Calculated properties

Co(EtCp)2 adsorbed on Si-terminated CoSi2(111) precovered with 6.1 Co per nm², slab area 1.49 × 10⁻¹⁴ cm² per cell | rev-vdW-DF2 | closest C(ads)–Co(surf) contact 2.16 Å | maximum C–C bond distance in the adsorbate 1.53 Å | intra-adsorbate C–H bond length 1.14 Å | r_max(Co–C), adsorbate-internal bonds 2.12 Å